* (101) face of alpha-cristobalite SiO2 carrying 4.9 hydroxyls per square nanometre as single silanols, adsorbed product of the step O-H* + SiH(NMe2)3 → O-SiH(NMe2)2* + HNMe2, adsorbed at an areal density of 0.61/nm²: r²SCAN on r²SCAN+rVV10 geometries (remark: the product may have lower forms) change in vacuum level on adsorption (after minus before) -0.60 eV